DFT results

Calculations on the reaction WF6 → WF5* + F* at a full inhibitor layer of acetic acid (bound by AcOH → C2H3O2* + ½ H2; 5.6 per nm²) on bare TiN(100) slab (surface cell area 1.78 nm²) with optB88-vdW//r2SCAN+rVV10 (remark: not checked against measurements; from a constrained structure, not a true saddle; other bonds change too; the inhibitors move aside, over an unknown barrier) yield a transition-state energy (relative to the separated reactants) of -0.11 eV and a shift of the transition-state energy by the inhibitor (inhibited less uninhibited surface, each at its best site) of 2.53 eV.

With r2SCAN+rVV10, we obtain for the reaction [C5H7O2]* + MoO2Cl2 → Cl* + [C5H7O2]MoO2Cl at a full inhibitor layer of acetylacetone (enol) (bound by Hacac + NH2* → C5H7O2* + NH3; 3.4 per nm²), less one molecule per cell, on non-crystalline Si₃N₄ with 4.3 surface NH₂ and 4.3 surface NH per square nanometer (surface cell area 1.16 nm²) (remark: not checked against measurements; its edge-sharing tetrahedra may be unusually reactive; one patch of a glass that a learned potential made; the slab has a lower form) a transition-state energy (relative to the separated reactants) of 1.69 eV, an activation barrier (from the adsorbed state) of 2.71 eV, a reaction energy (from the separated reactants to the adsorbed products) of -0.08 eV and a reaction energy (from the separated reactants to the separated products) of 0.04 eV.

Calculations on the reaction [C11H19O2]* + HfCp(NMe2)3 → NMe2* + [C11H19O2]Hf(C5H5)(NMe2)2* (HfCp(NMe2)3 = (cyclopentadienyl)tris(dimethylamido)hafnium) at a full inhibitor layer of 2,2,6,6-tetramethyl-3,5-heptanedione (enol) (bound by Hthd → C11H19O2* + ½ H2; 1.3 per nm²) on bare W(110) (1.48 nm² cell) with optB88-vdW//r2SCAN+rVV10 (remark: not checked against measurements; from a constrained structure, not a true saddle) yield a transition-state energy (relative to the separated reactants) of 5.41 eV and an activation barrier (from the adsorbed state) of 6.34 eV.

Calculations on the reaction [C4H10O3P]H* + Hf(OtBu)4 → [C4H10O3P]Hf(OtBu)3* + tBuOH (Hf(OtBu)4 = tetrakis(tert-butoxo)hafnium) at a full inhibitor layer of butylphosphonic acid (bound by BuPO3H2 + OH* → PC4H10O3* + H2O; 3.3 per nm²) on amorphous HfO₂ with 6.7 OH per 100 Å² of surface (surface cell area 1.19 nm²) with ωB97M-V//r2SCAN+rVV10 (remark: not checked against measurements; one patch of a glass that a learned potential made) yield a transition-state energy (relative to the separated reactants) of 0.01 eV, a reaction energy (from the separated reactants to the adsorbed products) of -0.41 eV and a reaction energy (from the separated reactants to the separated products) of 0.22 eV.

Calculations on the reaction O-H* + Ru(EtCp)2 → O-Ru(EtCp)* + EtCpH (Ru(EtCp)2 = bis(ethylcyclopentadienyl)ruthenium) at a full inhibitor layer of 1,3-dimethylimidazol-2-ylidene (bound by IMe + H* → C5H9N2*; 0.7 per nm²) on amorphous SiO2 with 4.1 OH per nm² (1.45 nm² cell) with HSE06-D3(BJ)//r2SCAN+rVV10 (remark: not checked against measurements; one patch of a glass that a learned potential made; the slab has a lower form) yield a transition-state energy (relative to the separated reactants) of 1.16 eV, an activation barrier (from the adsorbed state) of 2.19 eV, a reaction energy (from the separated reactants to the adsorbed products) of 0.28 eV and a reaction energy (from the separated reactants to the separated products) of 1.97 eV.

Calculations on the reaction MoCl5 → MoCl4* + Cl* at a full inhibitor layer of pyrrole (bound by pyrrole → C4H4N* + ½ H2; 4.6 per nm²) on bare Mo(110) surface (surface cell area 1.54 nm²) with optB88-vdW//r2SCAN+rVV10 (remark: not checked against measurements; the inhibitors move aside, over an unknown barrier; the top may be a constrained point on the way into the layer) yield a transition-state energy (relative to the separated reactants) of -0.42 eV.

With optB88-vdW//r2SCAN+rVV10, we obtain for the reaction [C5H7O2]* + Ru(EtCp)2 → EtCp* + [C5H7O2]Ru(EtCp)* (Ru(EtCp)2 = bis(ethylcyclopentadienyl)ruthenium) at a full inhibitor layer of acetylacetone (enol) (bound by Hacac + OH* → C5H7O2* + H2O; 3.1 per nm²) on amorphous Ta2O5 with 4.7 OH per nm² (1.27 nm² cell) (remark: not checked against measurements; a higher saddle may lie on the way; from a constrained structure, not a true saddle; one patch of a glass that a learned potential made; the constraint may raise the top; the slab has a lower form) a transition-state energy (relative to the separated reactants) of 3.14 eV.

With r2SCAN+rVV10, we obtain for the reaction Si-O + HBr → Si-Br + H-O of one molecule with one Si-O bond in a-Si₂N₂O (single reaction site chosen for low ETS and low E_product, 1.63 Å bond, first shell of attacked Si: 3 O and 1 N, of leaving O: 2 Si, θ(Si–O–Si) = 120°) (remark: barely checked against measurements; a learned potential made the glass; probably about 0.2 eV too low, to judge by coupled cluster on molecules; the attacked bond doesn't fully break) a transition-state energy (relative to the free gas and the empty glass) of 0.47 eV and an activation barrier (from the molecule's lowest state beside the bond) of 0.23 eV.

With rev-vdW-DF2//r2SCAN+rVV10, we obtain for the reaction HfCp2Cl2 → Hf(C5H5)2Cl* + Cl* (HfCp2Cl2 = dichlorobis(cyclopentadienyl)hafnium) at a full inhibitor layer of acetylacetone (enol) (bound by Hacac → C5H7O2* + ½ H2; 2.5 per nm²) on bare Ru(0001) surface (surface cell area 1.57 nm²) (remark: not checked against measurements; from a constrained structure, not a true saddle; the inhibitors move aside, over an unknown barrier; the top may be a constrained point on the way into the layer) a transition-state energy (relative to the separated reactants) of 0.09 eV, an activation barrier (from the adsorbed state) of 0.93 eV and a shift of the transition-state energy by the inhibitor (inhibited less uninhibited surface, each at its best site) of 1.81 eV.

With optB88-vdW//r2SCAN+rVV10, we obtain for the reaction [C2H5O]* + HfCl4 → Cl* + [C2H5O]HfCl3 at a full inhibitor layer of ethanol (bound by EtOH → C2H5O* + ½ H2; 5.4 per nm²) on bare Co(0001) surface (surface cell area 1.47 nm²) (remark: not checked against measurements; a lower path may exist; the top may be a constrained point on the way into the layer) a transition-state energy (relative to the separated reactants) of 0.35 eV.

With r2SCAN+rVV10, we obtain for the reaction MoF6 → MoF4* + F* + F* (in which further bonds part too) on bare TiC(100) (1.21 nm² cell) (remark: this method missed its lab check on barriers; a lower path may exist; other bonds change too; the saddle covers only part of the step; the saddle may be that of another motion) a transition-state energy (relative to the separated reactants) of -3.70 eV and a largest barrier from a minimum on the path itself of 0.04 eV.

Calculations on the reaction O-[C5H13O2Si]* + HfCl4 → O-HfCl3* + [C5H13O2Si]Cl* at a full inhibitor layer of trimethoxy(propyl)silane (bound by Si(nPr)(OMe)3 + H* → SiC5H13O2* + CH4O; 2.0 per nm²), less one molecule per cell, on amorphous TiO2 with 4.1 OH per nm² (1.46 nm² cell) with HSE06-D3(BJ)//r2SCAN+rVV10 (remark: not checked against measurements; one patch of a glass that a learned potential made) yield a transition-state energy (relative to the separated reactants) of -0.61 eV and an activation barrier (from the adsorbed state) of 1.47 eV.

With HSE06-D3(BJ)//r2SCAN+rVV10, we obtain for the reaction [C6H6N]* + W(CO)6 → [C6H6N]W(CO)5* + CO at a full inhibitor layer of aniline (bound by aniline + OH* → C6H6N* + H2O; 4.5 per nm²), less one molecule per cell, on amorphous Al₂O₃ with 7.2 OH per 100 Å² of surface (surface cell area 1.11 nm²) (remark: not checked against measurements; one patch of a glass that a learned potential made; the slab has a lower form) a transition-state energy (relative to the separated reactants) of 1.39 eV, an activation barrier (from the adsorbed state) of 1.99 eV, a reaction energy (from the separated reactants to the adsorbed products) of 0.53 eV and a reaction energy (from the separated reactants to the separated products) of 0.54 eV.

With PBE0-D3(BJ) on r2SCAN+rVV10 geometries, we obtain for the reaction Si-C + HCl → Si-Cl + H-C of one molecule with one Si-C bond in organosilicate glass (SiCOH) with CH2 as a quarter of its bridges (modelled as Si32C16O48H32) (at one 1.87 Å bond picked for a low transition state, with the attacked Si bonded to 2 O and 2 C, and the leaving C to 2 H and 2 Si at angles of 108°, 108° and 120° to the bond) (remark: barely checked against measurements; the glass is a bond-switching model; probably about 0.2 eV too low, to judge by coupled cluster on molecules) a transition-state energy (relative to the free gas and the empty glass) of 1.15 eV and an activation barrier (from the molecule's lowest state beside the bond) of 1.46 eV.

Calculations on the reaction [C4H8O]H* + Hf(NMe2)4 → [C4H8O]Hf(NMe2)3* + HNMe2 (Hf(NMe2)4 = tetrakis(dimethylamido)hafnium) at a full inhibitor layer of butanal (bound by butanal + H* → C4H9O*; 3.0 per nm²), less one molecule per cell, on hydroxylated monoclinic ZrO2(-111), with 4.5 bridging OH per nm² (1.33 nm² cell) with optB88-vdW//r2SCAN+rVV10 (remark: not checked against measurements; an unconfirmed saddle) yield a transition-state energy (relative to the separated reactants) of -1.00 eV and an activation barrier (from the adsorbed state) of 1.00 eV.

Calculations on the reaction Si-N + H2O → Si-OH + H-N of one molecule with one Si-N bond in hydrogenated amorphous silicon carbonitride (SiCN:H) with 39% H (modelled as Si36N22C28H54) (lowest found in a search over such bonds) with PBE0-D3(BJ) on r2SCAN+rVV10 geometries (remark: barely checked against measurements; the glass is a bond-switching model; probably about 0.2 eV too low, to judge by coupled cluster on molecules) yield a transition-state energy (relative to the free gas and the empty glass) of 0.41 eV.

With r2SCAN on r2SCAN+rVV10 geometries, we obtain for the reaction Si-O + H2O → Si-OH + H-O of one molecule with one Si-O bond in organosilicate glass (SiCOH) in porous form (methyl:Si = 2:3, cell formula Si₂₇C₁₈O₄₅H₅₄) (3 typical bonds, averaged) (remark: barely checked against measurements; the glass is a bond-switching model; probably about 0.2 eV too low, to judge by coupled cluster on molecules) a transition-state energy (relative to the free gas and the empty glass) of 1.51 eV and an activation barrier (from the molecule's lowest state beside the bond) of 1.76 eV.

Calculations on the reaction Zr(NMe2)4 → Zr(NMe2)3* + NMe2* (Zr(NMe2)4 = tetrakis(dimethylamido)zirconium) at a full inhibitor layer of acetylacetone (enol) (bound by Hacac → C5H7O2* + ½ H2; 2.7 per nm²), less one molecule per cell, on bare Cu(111) surface (surface cell area 1.48 nm²) with r2SCAN+rVV10 (remark: not checked against measurements; the inhibitors move aside, over an unknown barrier) yield a transition-state energy (relative to the separated reactants) of -0.73 eV, an activation barrier (from the adsorbed state) of 0.47 eV, a shift of the transition-state energy by the inhibitor (inhibited less uninhibited surface, each at its best site) of 0.77 eV and a reaction energy (from the separated reactants to the adsorbed products) of -0.87 eV.

Calculations on the reaction [C6H6N]* + Hf(NMe2)4 → NMe2* + [C6H6N]Hf(NMe2)3 (Hf(NMe2)4 = tetrakis(dimethylamido)hafnium) at a full inhibitor layer of aniline (bound by aniline + OH* → C6H6N* + H2O; 4.2 per nm²), less one molecule per cell, on Cu₂O(100) with 5.6 bridging OH/nm² (model of native copper oxide) (surface cell area 1.43 nm²) with r2SCAN+rVV10 (remark: not checked against measurements; a higher saddle may lie on the way; an unconfirmed saddle) yield a transition-state energy (relative to the separated reactants) of 1.63 eV and an activation barrier (from the adsorbed state) of 2.56 eV.

With rev-vdW-DF2//r2SCAN+rVV10, we obtain for the reaction Mo(cht)(CO)3 → C10H7MoO3* + H* (by C-H scission; Mo(cht)(CO)3 = tricarbonyl(cycloheptatriene)molybdenum) on bare C54-phase TiSi₂(001) (surface cell area 1.57 nm²) (remark: r2SCAN+rVV10 missed its lab check on barriers; a lower path may exist; other bonds change too; the slab has a lower form) a transition-state energy (relative to the separated reactants) of -1.89 eV and a largest barrier from a minimum on the path itself of 1.09 eV.